formula & theory & remark & result \\
\hline
Mg transport along the (10$\bar{1}$2)/[1$\bar{2}$10] symmetric tilt grain boundary in hexagonal close-packed Ru & GGA-PBEsol & the same calculation in r2SCAN missed its lab check & substitutional Mg energy relative to the most stable Mg site there 0.00 eV; energy of the Mg_Ru–V_Ru pair relative to the most stable Mg state there 1.26 eV; relative energy of the Mg interstitial or interstitialcy, referenced to the most stable Mg state there 4.02 eV \\
magnesium migration along a Σ5 [001](310) symmetric tilt grain boundary of bcc-Mo & GGA-PBEsol & the same calculation in r2SCAN missed its lab check & substitutional Mg energy relative to the most stable Mg site there 0.00 eV; energy of the Mg_Mo–V_Mo pair relative to the most stable Mg state there 1.10 eV; relative energy of the Mg interstitial or interstitialcy, referenced to the most stable Mg state there 1.90 eV \\